Calculations on SrAl2Te4 [Cccm] with r2SCAN+rVV10 shifted to the HSE06 gap yield a long-wavelength limit of the optical refractive index n∞ of 2.59, an optical permittivity ε_opt of 6.70, an optical constant n at 589 nm of 2.80, a birefringence in the long-wavelength limit of 0.191, a birefringence (λ = 589 nm) of 0.245 and a photon energy at which the direct absorption coefficient reaches 1 μm⁻¹ of 3.20 eV.

With r2SCAN shifted to the HSE06 gap+SOC, we obtain for Pb2SnSe3 [Immm, no. 71] a long-wavelength limit of the optical refractive index n∞ of 5.77, an optical permittivity ε_opt of 33.3, an optical constant n at 589 nm of 5.10, a birefringence in the long-wavelength limit of 0.088, a birefringence (λ = 589 nm) of 0.610 and a photon energy at which the direct absorption coefficient reaches 1 μm⁻¹ of 0.30 eV.

With r2SCAN shifted to the HSE06 gap, we obtain for BaSr2Y2Cu2PtO10 [Cm, no. 8] a long-wavelength limit of the optical refractive index n∞ of 2.02, an optical permittivity ε_opt of 4.07, an optical constant n at 589 nm of 2.06, a birefringence in the long-wavelength limit of 0.104, a birefringence (λ = 589 nm) of 0.123 and a νd of 31.

With r2SCAN+rVV10 shifted to the HSE06 gap, we obtain for KLiMg2Br6 [C2/c, no. 15] a long-wavelength limit of the optical refractive index n∞ of 1.66, an optical permittivity ε_opt of 2.77, an optical constant n at 589 nm of 1.69, a birefringence in the long-wavelength limit of 0.010, a birefringence (λ = 589 nm) of 0.010 and a νd of 37.

Calculations on CaMg3SiN4 [I4_1/a, no. 88] with r2SCAN shifted to the HSE06 gap yield a long-wavelength limit of the optical refractive index n∞ of 2.09, an optical permittivity ε_opt of 4.37, an optical constant n at 589 nm of 2.16, a birefringence in the long-wavelength limit of 0.056, a birefringence (λ = 589 nm) of 0.069 and a νd of 23.

Calculations on LiZrPdGa [F-43m, no. 216] with r2SCAN shifted to the HSE06 gap yield a long-wavelength limit of the optical refractive index n∞ of 4.29, an optical permittivity ε_opt of 18.4, an optical constant n at 589 nm of 4.92, a photon energy at which the direct absorption coefficient reaches 1 μm⁻¹ of 1.63 eV, a theoretical absorption edge offset above Eg of 0.51 eV and a photon energy at which the direct absorption coefficient reaches 10 μm⁻¹ of 1.80 eV.

Calculations on Na3Ca2RuO6 [C2/m] with r2SCAN shifted to the HSE06 gap yield a long-wavelength limit of the optical refractive index n∞ of 2.00, an optical permittivity ε_opt of 4.01, an optical constant n at 589 nm of 2.09, a birefringence in the long-wavelength limit of 0.062, a birefringence (λ = 589 nm) of 0.068 and a νd of 13.

Calculations on Fr2AcAgCl6 [Fm-3m] with r2SCAN+rVV10 shifted to the HSE06 gap yield a long-wavelength limit of the optical refractive index n∞ of 1.73, an optical permittivity ε_opt of 2.99, an optical constant n at 589 nm of 1.75, a νd of 44, a photon energy at which the direct absorption coefficient reaches 1 μm⁻¹ of 5.41 eV and a theoretical absorption edge offset above Eg of 0.72 eV.

Calculations on TlSr3NiO6 [C2/c] with r2SCAN+U shifted to the HSE06 gap yield a long-wavelength limit of the optical refractive index n∞ of 2.11, an optical permittivity ε_opt of 4.47, an optical constant n at 589 nm of 2.22, a birefringence in the long-wavelength limit of 0.222, a birefringence (λ = 589 nm) of 0.279 and a photon energy at which the direct absorption coefficient reaches 1 μm⁻¹ of 2.56 eV.

With r2SCAN+rVV10 shifted to the HSE06 gap, we obtain for PN4H8At [P4/nbm, no. 125] a long-wavelength limit of the optical refractive index n∞ of 1.72, an optical permittivity ε_opt of 2.97, an optical constant n at 589 nm of 1.76, a birefringence in the long-wavelength limit of 0.070, a birefringence (λ = 589 nm) of 0.072 and a νd of 30.

With r2SCAN+rVV10 shifted to the HSE06 gap, we obtain for Cs2BiSb2 [Fmmm, no. 69] a long-wavelength limit of the optical refractive index n∞ of 3.30, an optical permittivity ε_opt of 10.9, an optical constant n at 589 nm of 3.56, a birefringence in the long-wavelength limit of 1.480, a birefringence (λ = 589 nm) of 1.505 and a photon energy at which the direct absorption coefficient reaches 1 μm⁻¹ of 0.49 eV.

Calculations on KBaFeO3 [Cmce, no. 64] with r2SCAN+U shifted to the HSE06 gap yield a long-wavelength limit of the optical refractive index n∞ of 1.83, an optical permittivity ε_opt of 3.36, an optical constant n at 589 nm of 1.88, a birefringence in the long-wavelength limit of 0.041, a birefringence (λ = 589 nm) of 0.046 and a νd of 27.

Calculations on NaCo2TeO6 [R3] with r2SCAN+U shifted to the HSE06 gap yield a long-wavelength limit of the optical refractive index n∞ of 2.06, an optical permittivity ε_opt of 4.23, an optical constant n at 589 nm of 2.13, a birefringence in the long-wavelength limit of 0.098, a birefringence (λ = 589 nm) of 0.116 and a νd of 20.

Calculations on Cu2PuBr6 [P2_1/c, no. 14] with r2SCAN+rVV10 shifted to the HSE06 gap yield a long-wavelength limit of the optical refractive index n∞ of 2.43, an optical permittivity ε_opt of 5.90, an optical constant n at 589 nm of 2.11, a birefringence in the long-wavelength limit of 0.349, a birefringence (λ = 589 nm) of 0.744 and a photon energy at which the direct absorption coefficient reaches 1 μm⁻¹ of 1.31 eV.

With r2SCAN shifted to the HSE06 gap, we obtain for FrCuGaF6 [Imma, no. 74] a long-wavelength limit of the optical refractive index n∞ of 1.49, an optical permittivity ε_opt of 2.22, an optical constant n at 589 nm of 1.50, a birefringence in the long-wavelength limit of 0.041, a birefringence (λ = 589 nm) of 0.045 and a νd of 84.

With r2SCAN+rVV10 shifted to the HSE06 gap, we obtain for BaAg2SiTe2S2 [C2] a long-wavelength limit of the optical refractive index n∞ of 2.65, an optical permittivity ε_opt of 7.02, an optical constant n at 589 nm of 2.92, a birefringence in the long-wavelength limit of 0.217, a birefringence (λ = 589 nm) of 0.333 and a photon energy at which the direct absorption coefficient reaches 1 μm⁻¹ of 2.30 eV.

Calculations on Ba2CaPbF8 [I4/mmm] with r2SCAN shifted to the HSE06 gap+SOC yield a long-wavelength limit of the optical refractive index n∞ of 1.60, an optical permittivity ε_opt of 2.55, an optical constant n at 589 nm of 1.61, a birefringence in the long-wavelength limit of 0.002, a birefringence (λ = 589 nm) of 0.001 and a νd of 52.

Calculations on KMgPuCl6 [P-31c] with r2SCAN+rVV10 shifted to the HSE06 gap yield a long-wavelength limit of the optical refractive index n∞ of 1.62, an optical permittivity ε_opt of 2.62, an optical constant n at 589 nm of 1.64, a birefringence in the long-wavelength limit of 0.033, a birefringence (λ = 589 nm) of 0.035 and a νd of 55.

Calculations on C2H6CdCl2N10 [P21/c] with r2SCAN+rVV10 shifted to the HSE06 gap yield a long-wavelength limit of the optical refractive index n∞ of 1.74, an optical permittivity ε_opt of 3.02, an optical constant n at 589 nm of 1.76, a birefringence in the long-wavelength limit of 0.252, a birefringence (λ = 589 nm) of 0.265 and a νd of 40.

Calculations on Na2TlYBr6 [R3] with r2SCAN shifted to the HSE06 gap+SOC yield a long-wavelength limit of the optical refractive index n∞ of 1.85, an optical permittivity ε_opt of 3.42, an optical constant n at 589 nm of 1.90, a birefringence in the long-wavelength limit of 0.014, a birefringence (λ = 589 nm) of 0.015 and a νd of 22.

With r2SCAN shifted to the HSE06 gap, we obtain for Li7H5O [Cmcm] a long-wavelength limit of the optical refractive index n∞ of 1.82, an optical permittivity ε_opt of 3.30, an optical constant n at 589 nm of 1.87, a birefringence in the long-wavelength limit of 0.017, a birefringence (λ = 589 nm) of 0.018 and a νd of 22.

With r2SCAN shifted to the HSE06 gap, we obtain for CeAg2TeO6 [R-3, no. 148] a long-wavelength limit of the optical refractive index n∞ of 2.21, an optical permittivity ε_opt of 4.88, an optical constant n at 589 nm of 2.34, a birefringence in the long-wavelength limit of 0.070, a birefringence (λ = 589 nm) of 0.101 and a νd of 8.8.

Calculations on K2Li2ThO4 [C2/m] with r2SCAN shifted to the HSE06 gap yield a long-wavelength limit of the optical refractive index n∞ of 1.75, an optical permittivity ε_opt of 3.06, an optical constant n at 589 nm of 1.78, a birefringence in the long-wavelength limit of 0.051, a birefringence (λ = 589 nm) of 0.055 and a νd of 43.

With r2SCAN+rVV10 shifted to the HSE06 gap, we obtain for Fr3KSe2 [P-4m2] a long-wavelength limit of the optical refractive index n∞ of 1.94, an optical permittivity ε_opt of 3.78, an optical constant n at 589 nm of 2.07, a birefringence in the long-wavelength limit of 0.002, a birefringence (λ = 589 nm) of 0.003 and a photon energy at which the direct absorption coefficient reaches 1 μm⁻¹ of 2.79 eV.